First-principles data

melt-quenched amorphous InGaZnO4 (quench rate 3 K/ps), Ga atom (bonded to 4 O; to 5 O without the defect; 2.98 Å from the defect) at an O vacancy holding one H (charge -1; as H on metal; the missing O was bonded to 1 Ga and 2 Zn; nearest metals Ga at 1.8 Å, Zn at 2.0 Å, Zn at 2.7 Å, Ga at 3.0 Å and Ga at 3.3 Å) by r2SCAN (remark: not checked against measurements; a learned potential made the glass; metals trap two of the electrons, and in HSE06 such forms are almost never as stable as charge +1; includes a lasting rearrangement of the glass; without the cell's charged background, about 0.2 eV higher per unit of positive charge; with the core hole its sign may differ) -> Ga 1s binding energy shift without final-state effects, relative to the Ga average in the defect-free film 0.08 eV, change in the atom's initial-state Ga 1s binding energy on introducing the defect -0.18 eV
non-polar Pbcn phase of ZrO2 with 12.5% of the cations replaced by Sc and 12.5% by Ta, fully relaxed, single Zr24Sc4Ta4O64 SQS by r2SCAN+rVV10 -> mean Bader charge on Sc atoms 2.14 e, mean Bader charge on Zr atoms 2.70 e, mean Bader charge on Ta atoms 3.04 e, mean Bader charge on O atoms -1.34 e
gaseous AlCl(OH), name: chloro(hydroxo)aluminium by binary-encounter-Bethe (BEB) theory on Hartree-Fock orbitals with an ωB97M-V threshold (remark: not checked against measurements) -> total electron impact ionisation cross-section at 70 eV 7.74 Å², total electron impact ionisation cross-section at 100 eV 7.44 Å², total electron impact ionisation cross-section at 200 eV 5.82 Å², total electron impact ionisation cross-section at 500 eV 3.38 Å², total electron impact ionisation cross-section at 1000 eV 2.04 Å²
RuO4* on Al-terminated RuAl(100) precovered by CH3CH(CH2)CH3* at 2.8 nm⁻², in-plane cell area 1.07 nm² by rev-vdW-DF2 (remark: this method missed its lab check on clean surfaces; the surface itself rearranges; the layer rearranges into a higher form than its reference, and a lower one may exist) -> binding energy to the surface (negative if bound) -7.40 eV, E_ads − E_ads(clean surface), positive if weaker 0.48 eV
elemental silicon, gallium–tin complex (Ga_{Si}–Sn_{Si}), charge 0, spin 1/2, about C3v symmetry, nucleus: Si with 4 Si at 2.35 to 2.36 Å, 7.74 Å from the atom with the most spin, mean of 3 alike by r2SCAN on HSE06 geometries (remark: probably depends on the cell's size; the isotropic part lacks core polarization) -> isotropic HFCC of ²⁹Si -4.00 MHz, ²⁹Si dipolar hyperfine coupling T (A∥ = a_iso + 2T) -1.67 MHz
ion-pair production in the gas phase (e + HfF4 → HfF3⁺ + F⁻ + e) by B2GP-PLYP-D3(BJ)//ωB97X-D3(BJ) (remark: not checked against measurements) -> thermodynamic threshold (T = 0 K) 11.62 eV
gas-phase DEA channel CHF2CHF2 + e⁻ → CHF2CHF⁻ (as loosely bound fragments) + F, parent molecule: 1,1,2,2-tetrafluoroethane by CCSD(T)//ωB97X-D3(BJ) (remark: not checked against measurements) -> thermodynamic threshold (T = 0 K) 3.17 eV
zinc telluride, nickel on the zinc site (Ni_{Zn}), under the most favourable growth conditions for the dopant, Δμ_Ni = -0.01 eV and Δμ_Zn = -0.67 eV relative to the elemental phases by r2SCAN+rVV10 with HSE06 band edges (remark: the defect may not keep this charge in a larger cell; not checked against measurements) -> charge-state +1 formation energy (E_F at the VB maximum) 0.83 eV
gas-phase reaction SiH3OCH(CH3)2 → CH3C(CH3)O + SiH4 by PBE0-D3(BJ) -> size of the transition state's single imaginary frequency 746 cm⁻¹, C–H distance in the transition state, breaking bond 1.503 angstrom, Si–O distance in the transition state, breaking bond 2.026 angstrom, forming Si-H bond distance at the TS 1.597 angstrom
(110)Si/SiO2 structure (model no. 2), Si atom (bonded to 3 Si at 2.27 to 2.32 Å; 0.0 Å from the defect's centre; 2.2 Å into the Si from the interface) at a Si dangling bond (backed by three Si, a centre of the Pb family) (charge 0; spin moment 1 μB; 2.2 Å into the Si from the interface) in a stack by HSE06 (remark: one small model of the interface) -> IAO-derived net atomic charge q(Si) in the ground state -0.01 e
AlSb (F-43m), Be on Al's site, charge -1, no free-carrier scattering, 1e20 defects/cm³ by HSE06 (partly with r2SCAN force constants) + T-matrix and Boltzmann transport (remark: the same calculation in r2SCAN missed its lab check on dopants that give free carriers; the defect's scattering is probably a little low) -> mean phonon scattering rate at 0.5 THz due solely to defect-induced IFC changes 0.0020 ns⁻¹, mean phonon scattering rate at 1 THz due solely to defect-induced IFC changes 0.053 ns⁻¹, mean phonon scattering rate at 1.5 THz due solely to defect-induced IFC changes 0.60 ns⁻¹, mean phonon scattering rate at 2 THz due solely to defect-induced IFC changes 4.9 ns⁻¹, mean phonon scattering rate at 3 THz due solely to defect-induced IFC changes 8.0 ns⁻¹
amorphous Al2O3 slab with a surface OH density of 7.2 nm⁻² bearing the O-Ru(CO)3(tmm·H)* species from addition of Ru(tmm)(CO)3 to O-H*, reaction Ru(CO)3(tmm·H)* + H2 → RuH(CO)3* + tmm·H2, 1.11 nm² surface unit cell, gas-phase pressure of 10 Pa by transition-state theory on ωB97M-V//r2SCAN+rVV10 (remark: not checked against measurements; one patch of a glass that a learned potential made; the precursor's own reaction is doubtful; the slab has a lower form) -> log10 of the first-order rate constant for reaction of the adsorbed species, in s⁻¹, at 250 °C -4.0